Calculated properties

Crystal	Case	Method	Remark	Carbon 1s binding energy relative to that of C bonded to 3 H and one N in cyclopentadienyl tris(dimethylamino)hafnium vapour [eV]
α-cristobalite SiO2(101) with 4.9 Q³ silanols/nm²	C atom (in C7H12HfNO2; bonded to 3 H and N; one of 2 alike) of the adsorbed product of the step O-Hf(C5H5)(NMe2)2* + H2O2 → O-Hf(C5H5)(NMe2)(OOH)* + HNMe2 (earlier: HfCp(NMe2)3 binds at O-H and loses NMe2 as HNMe2), coverage 0.61 per nm²	HSE06 ΔSCF on r2SCAN+rVV10 geometries	not checked against measurements; the product may have lower forms	0.00